Task: estimate the r²SCAN result for the (001) surface of La17CrSn6O36 in P1.
Answer: specific surface energy 0.53 J/m^2

Task: estimate the r²SCAN result for RuMg15Si16O48(11-1) surface in Cm, no. 8.
Answer: specific surface energy 1.09 J/m^2

Q: What does r²SCAN give for pyrochlore cadmium pyrotantalate(100) surface (remark: may be polar)?
A: The specific surface energy is 1.54 J/m^2.

Q: What does r²SCAN give for Ga2Au3Rb(210) surface in Pnma, no. 62?
A: The specific surface energy is 0.58 J/m^2.